Simulation summary

r2SCAN-D4/SMD//B3LYP-D4 with no outer waters gives the aqueous conversion of [WO(C6H6O7)(OH)(H2O)] (distorted octahedral, doublet, ligand bound by 1 alcohol OH and 2 carboxyl O, protonated at carboxyl O and coordinated alcohol O) to [W(C6H6O7)(OH)3(H2O)] (octahedral, doublet, ligand bound by 1 alcohol O and 1 carboxyl O, protonated at carboxyl O ×2) (balanced by liquid water; ligand, in any protonation state: citrate) (remark: not checked against measurements) a standard Gibbs energy change at 25 °C of 2.7 kJ/mol.

r2SCAN-D4/SMD//B3LYP-D4 with no outer waters predicts that the aqueous conversion of [WO3(C3H4O3)]²⁻ (distorted trigonal bipyramidal, singlet, ligand bound by 1 alcohol O and 1 carboxyl O) to [WO3(C3H4O3)(H2O)]²⁻ (octahedral, singlet, ligand bound by 1 alcohol O and 1 carboxyl O) (balanced by liquid water; ligand, in any protonation state: L-lactate) (remark: not checked against measurements) has a standard Gibbs energy change at 25 °C of 19.3 kJ/mol.

PBE0-D3(BJ)/SMD//B3LYP-D4 with no outer waters predicts that the aqueous conversion of [NbO(C2H4NO2)(C2H5NO2)(OH)2] (distorted octahedral, singlet, ligand bound by 1 amine N and 2 carboxyl O, protonated at amine N) to [NbO(C2H4NO2)2(OH)(H2O)] (pentagonal bipyramidal, singlet, ligand bound by 2 amine N and 2 carboxyl O) (balanced by liquid water; ligand, in any protonation state: glycinate) (remark: not checked against measurements) has a standard Gibbs energy change at 25 °C of 7.9 kJ/mol.

ωB97M-V/SMD//B3LYP-D4 with no outer waters gives the aqueous conversion of [Mn(C6H4O2)2(H2O)]²⁻ (distorted trigonal bipyramidal, sextet, ligand bound by 4 phenolic O) to [Mn(C6H4O2)2]²⁻ (tetrahedral, sextet, ligand bound by 4 phenolic O) (balanced by liquid water; ligand, in any protonation state: catecholate) (remark: not checked against measurements) a standard Gibbs energy change at 25 °C of -5.6 kJ/mol.

ωB97M-V/SMD//B3LYP-D4 with no outer waters gives the aqueous conversion of [Pt(C2O4)(OH)2(H2O)2] (octahedral, singlet, ligand bound by 2 carboxyl O) to [Pt(C2HO4)(OH)3(H2O)2] (octahedral, singlet, ligand bound by 1 carboxyl O, protonated at carboxyl O) (balanced by liquid water; ligand, in any protonation state: oxalate) (remark: not checked against measurements) a standard Gibbs energy change at 25 °C of 29.7 kJ/mol.

ωB97M-V/SMD//B3LYP-D4 with no outer waters predicts that the aqueous conversion of [Zn(C10H13N2O8)]⁻ (distorted octahedral, singlet, ligand bound by 2 amine N and 4 carboxyl O, protonated at carboxyl O) to [Zn(C10H13N2O8)(H2O)]⁻ (octahedral, singlet, ligand bound by 2 amine N and 3 carboxyl O, protonated at carboxyl O) (balanced by liquid water; ligand, in any protonation state: ethylenediaminetetraacetate) (remark: not checked against measurements) has a standard Gibbs energy change at 25 °C of 15.8 kJ/mol.

LC-ωPBE-D3(BJ)/SMD//B3LYP-D4 with no outer waters predicts that the aqueous conversion of [Zr(C4H3O6)(OH)2(H2O)2]⁻ (distorted pentagonal bipyramidal, singlet, ligand bound by 1 alcohol O, 1 alcohol OH and 1 carboxyl O, protonated at coordinated alcohol O) to [Zr(C4H3O6)(OH)2(H2O)]⁻ (octahedral, singlet, ligand bound by 1 alcohol O and 2 carboxyl O, protonated at alcohol O) (balanced by liquid water; ligand, in any protonation state: L-tartrate) (remark: not checked against measurements) has a standard Gibbs energy change at 25 °C of -23.5 kJ/mol.

ωB97M-V/SMD//B3LYP-D4 with no outer waters gives the aqueous conversion of [Co(NO3)2(H2O)4]⁺ (octahedral, singlet, ligand bound by 2 O) to [Co(NO3)2(H2O)3]⁺ (pentagonal bipyramidal, quintet, ligand bound by 4 O) (balanced by liquid water; ligand, in any protonation state: nitrate) (remark: not checked against measurements) a standard Gibbs energy change at 25 °C of 26.1 kJ/mol.

ωB97M-V/SMD//B3LYP-D4 with 12 explicit outer waters and a learned potential's vibrations gives the aqueous conversion of [Ta(C7H4O3)(OH)3(H2O)] (octahedral, singlet, ligand bound by 1 carboxyl O and 1 phenolic O) to [Ta(C7H5O3)(OH)4(H2O)] (octahedral, singlet, ligand bound by 1 carboxyl O, protonated at phenolic O) (balanced by liquid water; ligand, in any protonation state: salicylate) (remark: not checked against measurements; unsure by about 10 kJ/mol) a standard Gibbs energy change at 25 °C of 17.0 kJ/mol.

ωB97M-V/SMD//B3LYP-D4 with no outer waters gives the aqueous conversion of [Sb(H2PO4)2(OH)(H2O)] (seesaw, singlet, ligand bound by 2 phosphoryl O, protonated at phosphoryl O ×4) to [Sb(H2PO4)2(OH)(H2O)2] (square pyramidal, singlet, ligand bound by 2 phosphoryl O, protonated at phosphoryl O ×4) (balanced by liquid water; ligand, in any protonation state: phosphate) (remark: not checked against measurements) a standard Gibbs energy change at 25 °C of 1.9 kJ/mol.

LC-ωPBE-D3(BJ)/SMD//B3LYP-D4 with no outer waters gives the aqueous conversion of [Fe(C6H5O2)(H2O)4]⁺ (octahedral, quintet, ligand bound by 1 phenolic O and 1 phenolic OH, protonated at coordinated phenolic O) to [Fe(C6H5O2)(H2O)5]⁺ (octahedral, quintet, ligand bound by 1 phenolic O, protonated at phenolic O) (balanced by liquid water; ligand, in any protonation state: catecholate) (remark: not checked against measurements) a standard Gibbs energy change at 25 °C of 11.0 kJ/mol.

LC-ωPBE-D3(BJ)/SMD//B3LYP-D4 with no outer waters gives the aqueous conversion of [Y(C2H7O7P2)(H2O)6]²⁺ (square antiprismatic, singlet, ligand bound by 2 phosphoryl O, protonated at alcohol O and phosphoryl O ×3) to [Y(C2H7O7P2)(H2O)8]²⁺ (capped square antiprismatic, singlet, ligand bound by 1 phosphoryl O, protonated at alcohol O and phosphoryl O ×3) (balanced by liquid water; ligand, in any protonation state: 1-hydroxyethane-1,1-diphosphonate) (remark: not checked against measurements) a standard Gibbs energy change at 25 °C of 37.2 kJ/mol.

LC-ωPBE-D3(BJ)/SMD//B3LYP-D4 with no outer waters gives the aqueous conversion of [Cd(C4H5O6)(H2O)6]⁺ (capped trigonal prismatic, singlet, ligand bound by 1 carboxyl O, protonated at alcohol O ×2 and carboxyl O) to [Cd(C4H5O6)(H2O)4]⁺ (octahedral, singlet, ligand bound by 2 carboxyl O, protonated at alcohol O ×2 and carboxyl O) (balanced by liquid water; ligand, in any protonation state: L-tartrate) (remark: not checked against measurements) a standard Gibbs energy change at 25 °C of -24.7 kJ/mol.

r2SCAN-D4/SMD//B3LYP-D4 with no outer waters predicts that the aqueous conversion of [VO2(C2H4O2)2(H2O)2]⁺ (distorted octahedral, singlet, ligand bound by 2 carboxyl O, protonated at carboxyl O ×2) to [VO(C2H3O2)2(H2O)2]⁺ (pentagonal bipyramidal, singlet, ligand bound by 4 carboxyl O) (balanced by liquid water; ligand, in any protonation state: acetate) (remark: not checked against measurements) has a standard Gibbs energy change at 25 °C of -5.3 kJ/mol.

r2SCAN-D4/SMD//B3LYP-D4 with no outer waters gives the aqueous conversion of [FeI2(H2O)4]⁺ (octahedral, sextet) to [FeI2(H2O)3]⁺ (trigonal bipyramidal, sextet) (balanced by liquid water) (remark: not checked against measurements) a standard Gibbs energy change at 25 °C of 11.9 kJ/mol.

PBE0-D3(BJ)/SMD//B3LYP-D4 with no outer waters gives the aqueous conversion of [In(CH2N5)2(OH)(H2O)3] (distorted octahedral, singlet, ligand bound by 2 ring N) to [In(CH2N5)(CH3N5)(OH)2(H2O)2] (octahedral, singlet, ligand bound by 2 ring N, protonated at ring N) (balanced by liquid water; ligand, in any protonation state: 5-aminotetrazolate) (remark: not checked against measurements) a standard Gibbs energy change at 25 °C of -3.6 kJ/mol.

ωB97M-V/SMD//B3LYP-D4 with no outer waters gives the aqueous conversion of [Hf(C2O4)2(OH)(H2O)2]⁻ (pentagonal bipyramidal, singlet, ligand bound by 4 carboxyl O) to [Hf(C2O4)2(OH)(H2O)3]⁻ (dodecahedral, singlet, ligand bound by 4 carboxyl O) (balanced by liquid water; ligand, in any protonation state: oxalate) (remark: not checked against measurements) a standard Gibbs energy change at 25 °C of 22.8 kJ/mol.

ωB97M-V/SMD//B3LYP-D4 with no outer waters predicts that the aqueous conversion of [Ba(C6H5O2)(H2O)8]⁺ (capped square antiprismatic, singlet, ligand bound by 1 phenolic O, protonated at phenolic O) to [Ba(C6H5O2)(H2O)7]⁺ (dodecahedral, singlet, ligand bound by 1 phenolic O, protonated at phenolic O) (balanced by liquid water; ligand, in any protonation state: catecholate) (remark: not checked against measurements) has a standard Gibbs energy change at 25 °C of -9.3 kJ/mol.

ωB97M-V/SMD//B3LYP-D4 with 12 explicit outer waters and a learned potential's vibrations gives the aqueous conversion of [Hf(C7H4O3)(OH)2(H2O)3] (capped trigonal prismatic, singlet, ligand bound by 1 carboxyl O and 1 phenolic O) to [Hf(C7H4O3)(OH)2(H2O)2] (octahedral, singlet, ligand bound by 1 carboxyl O and 1 phenolic O) (balanced by liquid water; ligand, in any protonation state: salicylate) (remark: not checked against measurements; unsure by about 10 kJ/mol) a standard Gibbs energy change at 25 °C of 1.0 kJ/mol.

r2SCAN-D4/SMD//B3LYP-D4 with no outer waters predicts that the aqueous conversion of [Pb(C2H7O7P2)(H2O)4]⁺ (distorted pentagonal pyramidal, singlet, ligand bound by 2 phosphoryl O, protonated at alcohol O and phosphoryl O ×3) to [Pb(C2H7O7P2)(H2O)2]⁺ (seesaw, singlet, ligand bound by 2 phosphoryl O, protonated at alcohol O and phosphoryl O ×3) (balanced by liquid water; ligand, in any protonation state: 1-hydroxyethane-1,1-diphosphonate) (remark: not checked against measurements) has a standard Gibbs energy change at 25 °C of -3.9 kJ/mol.

r2SCAN-D4/SMD//B3LYP-D4 with no outer waters predicts that the aqueous conversion of [CeF3(OH)(H2O)2]⁻ (roughly octahedral, doublet) to [CeF3(OH)(H2O)]⁻ (trigonal bipyramidal, doublet) (balanced by liquid water) (remark: not checked against measurements; Ce's f orbital was held fixed, which can move it by several kJ/mol) has a standard Gibbs energy change at 25 °C of -1.1 kJ/mol.

PBE0-D3(BJ)/SMD//B3LYP-D4 with no outer waters predicts that the aqueous conversion of [Zr(C6H4NO2)(OH)(H2O)5]²⁺ (dodecahedral, singlet, ligand bound by 1 carboxyl O and 1 ring N) to [Zr(C6H5NO2)(OH)2(H2O)4]²⁺ (capped octahedral, singlet, ligand bound by 1 carboxyl O, protonated at ring N) (balanced by liquid water; ligand, in any protonation state: picolinate) (remark: not checked against measurements) has a standard Gibbs energy change at 25 °C of 8.8 kJ/mol.

PBE0-D3(BJ)/SMD//B3LYP-D4 with no outer waters predicts that the aqueous conversion of [Pb(C6H6O7)(H2O)5] (distorted pentagonal pyramidal, singlet, ligand bound by 1 carboxyl O, protonated at alcohol O and carboxyl O) to [Pb(C6H6O7)(H2O)3] (square pyramidal, singlet, ligand bound by 1 alcohol OH and 1 carboxyl O, protonated at carboxyl O and coordinated alcohol O) (balanced by liquid water; ligand, in any protonation state: citrate) (remark: not checked against measurements) has a standard Gibbs energy change at 25 °C of -7.6 kJ/mol.

PBE0-D3(BJ)/SMD//B3LYP-D4 with no outer waters predicts that the aqueous conversion of [Ti(C2H8O7P2)(OH)2(H2O)2]²⁺ (octahedral, singlet, ligand bound by 2 phosphoryl O, protonated at alcohol O and phosphoryl O ×4) to [Ti(C2H7O7P2)(OH)(H2O)3]²⁺ (octahedral, singlet, ligand bound by 2 phosphoryl O, protonated at alcohol O and phosphoryl O ×3) (balanced by liquid water; ligand, in any protonation state: 1-hydroxyethane-1,1-diphosphonate) (remark: not checked against measurements) has a standard Gibbs energy change at 25 °C of -11.4 kJ/mol.